formula & space group & system & theory & remark & result \\
\hline
Cs$_{2}$PdH$_{2}$(001) slab & Pnnm, no. 58 & 8.1 Å film & DFT-PBEsol & - & ionization energy 3.06 eV \\
V$_{2}$CoGa & P4/mmm, no. 123 & Al$_{Co}$, 1 in 8 & r2SCAN+rVV10 & - & near-Fermi-level density of states (DOS, window half-width ≈ 0.4 eV) 0.721 states/eV per atom; near-E$_{F}$ spin polarization 8.56 %; net magnetic moment of the simulation cell (spin only) 13.04 Bohr magnetons; max. atomic spin moment m$_{s}$ 1.617 Bohr magnetons \\
Zr$_{3}$CoAl$_{3}$Sn$_{2}$ & P$\bar{6}$2m, no. 189 & - & MACE-MPA-0 (machine-learned potential) & - & E$_{f}$ -0.49 eV/atom \\
CePdSb & P6$_{3}$/mmc, no. 194 & Ag$_{Pd}$, 12.5% Ag & DFT-PBEsol & doubtful: the average over energy may be far from the value at the Fermi level itself, and can even change the other way & near-E$_{F}$ spin polarization 73.46 % \\
Cu3Si & P63/mmc & (0001) surface, 6.1 Å film & HSEsol & doubtful & workfunction 5.00 eV \\
HfSeTe & Cm, no. 8 & 2D form, 1 layer & HSE06+D3(BJ) & doubtful: this k-mesh is coarse for a metal & ionization energy 5.10 eV \\
LaAlGe2 & Cmcm & (001) surface, 11.8 Å film & DFT-r2SCAN & - & near-Fermi-level density of states (DOS, window half-width ≈ 0.2 eV) 0.401 states/eV per atom \\
BaMg$_{6}$Ag$_{2}$Au$_{2}$ & Amm2, no. 38 & - & LDA (VWN) & doubtful: it includes the strain energy of another functional's geometry & excess enthalpy over a mechanical mixture of P$\bar{6}$m2 BaMg$_{6}$Ag$_{4}$ and P$\bar{6}$m2 BaMg$_{6}$Au$_{4}$ -11.70 meV per atom \\
La3Cu2Zn & P4/mmm & (110) surface, 7.7 Å film & vdW-DF3-opt2 & - & calculated band gap 0.00 eV \\
MgV$_{4}$O$_{10}$ & P$\bar{1}$, no. 2 & - & HLE16 & - & max. atomic spin moment m$_{s}$ 1.351 Bohr magnetons \\
ZnCd4Se5 & I-4 & - & DFT-PBEsol & - & direction-averaged hole mass m$_{h}$ (harmonic mean) 0.148 m₀; median energy of optical transitions 4.457 eV \\
Ru$_{6}$CoAg & P4/mmm, no. 123 & neutral V$_{Co}$, 32-atom cell & DFT-HSE06 & - & near-Fermi-level density of states (DOS, window half-width ≈ 0.4 eV) 0.991 states/eV per atom \\
GaAlAsSb & Pmc21 & (010) surface, 14.4 Å film & DFT-HSE06 & - & mean distance to the closest neighbouring atom 2.517 Å; slab thickness between the outermost nuclei 12.60 Å; shortest interatomic contact 2.480 Å \\
Mg$_{2}$Sc$_{4}$SnSi$_{3}$ & Amm2, no. 38 & - & DFT-r2SCAN & - & calculated band gap 0.00 eV \\
HfZrMoN3 & P-6m2 & - & DFT-r2SCAN & - & a-axis length 3.050 Å; unit-cell edge length c 16.65 Å \\
Mo$_{3}$VSe$_{8}$ & Pmm2, no. 25 & neutral Vac$_{Mo}$ (site 3 of 3), 24-atom cell, from the pure elements & DFT-HSE06 & doubtful: it includes the strain energy of another functional's geometry & defect formation energy 6.22 eV \\